According to LDA, Sc2Ge2S5 [P-3m1, trigonal] has an electron band mass of 0.36 m_0.

At the LDA level, KCs3BrICl2 [P4/mmm] shows an electron band mass of 0.44 m_0.

At the LDA level, the copper gallium aluminum oxide Cu2GaAlO4 [P-3m1, trigonal] (-1% biaxial strain in the (0001) plane) shows an electron band mass of 0.53 m_0.

At the GGA-PBE level, CdPbSSe [R3m, rhombohedral] (+1.5% biaxial strain in the (11-20) plane, other dimensions held) shows an electron band mass of 0.22 m_0.

At the GGA-PBEsol level, YScAlN3 [C2/c] (remark: doubtful) shows an electron band mass of 0.28 m_0.

At the GGA-PBE level, the tungsten molybdenum oxide W2MoO9 [P-3m1, trigonal] (+1% biaxial strain in the (0001) plane) (remark: doubtful) shows an electron band mass of 0.23 m_0.

According to GGA-PBEsol, the zinc cobalt sulfide ZnCo2S4 [Fd-3m, cubic] (-1.2% biaxial strain in the (110) plane) (remark: doubtful) has an electron band mass of 0.58 m_0.

At the GGA-PBE level, the magnesium zinc sulfide MgZn3S4 [Pm, monoclinic] shows an electron band mass of 0.19 m_0.

At the PBEsol+D3(BJ) level, BaZnC2O6 [R-3m] shows an electron band mass of 0.67 m_0.

At the GGA-PBEsol level, the tungsten molybdenum oxide WMoO6 [Cmm2, orthorhombic] (+3% uniaxial strain along [001], other dimensions held) (remark: doubtful) shows an electron band mass of 0.36 m_0.

According to GGA-PBEsol, palladium selenate (PdSeO4) [C2/c, monoclinic] has an electron band mass of 1.68 m_0.

At the GGA-PBEsol level, the indium tin bromide InSnBr3 [Pnma, orthorhombic] shows an electron band mass of 0.32 m_0.

According to PBE+D3, Li2HgSiTe4 [I-42m, tetragonal] (remark: doubtful) has an electron band mass of 0.12 m_0.

According to GGA-PBEsol, Cs4ZnPAs [R3m, rhombohedral] has an electron band mass of 0.27 m_0.

According to AM05, In2AlP2As [P3m1, trigonal] has an electron band mass of 0.06 m_0.

According to r2SCAN+rVV10, Mo4S3Te5 [Cm, monoclinic] (-1.2% uniaxial strain along [010]) has an electron band mass of 0.61 m_0.